Q: What does ωB97X-D3(BJ) give for the gas-phase abstraction reaction between Rh(EtCp)(CO)2 and OH yielding Rh(cyclo[C(CHCH3)CHCHCHCH])(CO)2 plus H2O?
A: The Hirshfeld partial charge on the Rh atom of the first product is 0.21 e, the length of the new oxygen–hydrogen bond in the second reaction product is 0.96 Å, the O-H Mayer BO (bond formed, product 2) is 1.00 and the Hirshfeld charge at the O center of the second product is -0.33 e.